A lithium-for-lead substitution (next to 6 Se) in ordered PbSe0.4Te0.6 (C2/m) (1 of 15 replaced) was studied in MACE-MPA-0 (machine-learned potential), where its substitution energy equals -0.5 eV.

Hf5IrNi2 intermetallic (Fmmm) was studied in LDA, where its density of states within about 0.4 eV of the Fermi level equals 1.007 states/eV per atom.

Within PET-OMat-S+D3(BJ) (machine-learned potential), HfZr2S5Te (P1) is found to have a shear modulus (Hill average) of 25.53 GPa, a Young's modulus (Hill average) of 61.41 GPa, a highest zone-centre vibration of the computed cell of 313.7 cm⁻¹, an energy of mixing from Hf3S5Te and Zr3S5Te in the R3 structure of 0.186 meV/atom and a Poisson's ratio (Hill average) of 0.203.

Within r²SCAN, the (001) surface of YRe4Si2 (P42/mnm) (10.3 Å film) is found to have a surface energy of 2.9 J/m².

Within r²SCAN, the (110) facet of indium gallium aluminum phosphide InGaAlP3 (Cmc21) (thickness t = 7.7 Å) is found to have an ionization energy of 5.8 eV.

Within r²SCAN, the calcium lanthanum copper silicide CaLa2Cu4Si4 (Immm) is found to have a density of states within about 0.4 eV of the Fermi level of 0.412 states/eV per atom.

Within MACE-MPA-0 (machine-learned potential), the (010) surface of LaYPd2In4 (Amm2) (6.8 Å film) is found to have a surface energy of 0.9 J/m².

Within TASK, an ultrathin sheet of hafnium tungsten oxide HfW2O8 (P-3m1) (2 ML) is found to have a computed band gap of 4.9 eV.

Measurements on SnO2 (P42/mnm) find an electron affinity of 4.9 eV. Within r²SCAN, the (001) facet of tin oxide SnO2 (Fd-3m) (thickness t = 4.5 Å) is found to have an electron affinity of 4.8 eV.

Within rev-vdW-DF2, a neutral Si-on-Ge antisite (14-fold site) in Ta2WGe3Si3 (C2) (27-atom cell) is found to have a density of states within about 0.4 eV of the Fermi level of 0.294 states/eV per atom.

Within LDA, HoNiBi intermetallic (F-43m) is found to have a density of states within about 0.2 eV of the Fermi level of 5.860 states/eV per atom, a mean Fermi velocity of 0.311 10⁵ m/s, a spin polarisation near the Fermi level of -96.39 % and a largest spin moment on one atom of 3.634 μB.

An ultrathin sheet of hafnium vanadium tin sulfide HfVSnS6 (Cm) (1 layer thick) was studied in r²SCAN+D3(BJ), where its ionization energy equals 6.4 eV.

Cl substituting for O in Ba2LaRhO6 (Fm-3m) (1 in 18) was studied in HSE06 (remark: doubtful: the cell isn't fully relaxed), where its density of states within about 0.4 eV of the Fermi level equals 0.010 states/eV per atom, its net spin moment of the cell equals 5 μB and its largest spin moment on one atom equals 1.114 μB.

A titanium-for-indium substitution in α′-Ag3In (Pm-3m) (1 of 8 replaced) was studied in optB88-vdW, where its density of states within about 0.4 eV of the Fermi level equals 0.364 states/eV per atom.

Within r²SCAN, a tellurium-for-antimony substitution (site 2 of 2) in ordered In0.75Al0.25As0.5Sb0.5 (P3m1) (1 of 8 replaced) is found to have a lattice constant a of 4.405 Å, a lattice constant c of 14.54 Å, a mean distance from the doped site to its 4 nearest neighbours of 2.902 Å and a change in volume per atom of 0.820 %.

The neutral hydrogen interstitial in ZrIn6 intermetallic (Fm-3m) (28-atom supercell, In-rich conditions) was studied in r²SCAN, where its formation energy equals 0.6 eV.

Within HSE06, the (101) surface of Mg3Au2In (P4/mmm) (9.4 Å film) is found to have a computed band gap of 0.0 eV.

Within r²SCAN, an indium-for-zirconium substitution in CrB-type ZrSi (1 of 12 replaced) is found to have a lattice constant a of 3.787 Å, a lattice constant b of 9.987 Å, a lattice constant c of 3.760 Å, a mean distance from the doped site to its 7 nearest neighbours of 2.928 Å and a change in volume per atom of 0.900 %.

Within vdW-DF2, Sr substituting for Y in YAg2Si2 (I4/mmm) (1 in 5) is found to have a density of states within about 0.4 eV of the Fermi level of 0.248 states/eV per atom.

Within BEEF-vdW, the (001) facet of hafnium iron germanide HfFeGe (I4/mmm) (thickness t = 13.1 Å) is found to have a computed band gap of 0.0 eV.

The (11-20) facet of LaPd2Ga intermetallic (R-3m) (thickness t = 13.1 Å) was studied in PBEsol, where its work function equals 3.8 eV.

Within r²SCAN, Ga7BAs4Sb4 (Amm2) is found to have a formation energy of -0.2 eV per atom.

Within PBEsol, the (100) facet of MoCo3 intermetallic (Pmmn) (thickness t = 6.0 Å) is found to have a magnetic moment of 0.5 μB per atom.

Within r²SCAN, the (010) surface of Ba2GeO2S2 (P21/m) (12.2 Å film) is found to have an electron affinity of 2.3 eV.

An iodine-for-chlorine substitution (2-fold site) in WCl3Br (C2/m) (with 16.7% iodine) was studied in evGW0@r²SCAN (remark: doubtful), where its computed widest gap near the Fermi level equals 1.309 eV.

Within PBEsol, Pt4Cu3Sn intermetallic (I4/mmm) is found to have a bulk modulus of 216 GPa.

Within PBEsol+D3(BJ), a neutral Mg vacancy in Mg2Pb3S4Se (C2/m) (30-atom cell, from the pure elements) (remark: doubtful: it includes the strain energy of another functional's geometry) is found to have a formation energy of 4.0 eV.

An ultrathin sheet of silver hafnium chloride Ag2HfCl6 (P-31m) (2 ML) was studied in r²SCAN+rVV10, where its ionization energy equals 7.1 eV.

Co substituting for Sn in α-SnS (Pnma) (1 in 16) was studied in PBEsol (remark: doubtful: the moment doesn't fit the electron count, so bands are partly filled on this k-mesh), where its net spin moment of the cell equals 2.873 μB and its largest spin moment on one atom equals 2.005 μB.

Within PET-OMAD-S (machine-learned potential), the (010) facet of ordered In0.5Ga0.5P0.5As0.5 (Pmm2) (thickness t = 6.1 Å) is found to have a surface energy of 0.7 J/m².

Within PBEsol+DMFT, a neutral Se vacancy in NiSeO3 (Pnma) (40-atom cell) (remark: not the ground state) is found to have a largest lasting moment of a d shell in the paramagnet of 1.878 μB and a largest instantaneous moment of a d shell of 1.913 μB.

Within optB88-vdW, the (010) facet of Ba3In2Bi4 intermetallic (C2/m) (thickness t = 9.8 Å) is found to have a work function of 3.5 eV.